Calculated properties

BaPdZn2 (R3m, rhombohedral) by HSE06 hybrid DFT -> density of electronic states g(E) within roughly 0.2 eV on either side of the Fermi level 0.497 states/eV per atom, mean Fermi velocity ⟨vF⟩ 6.348 10⁵ m/s
PtTe2 (P-3m1) by vdW-DF2 -> density of electronic states g(E) within roughly 0.2 eV on either side of the Fermi level 0.442 states/eV per atom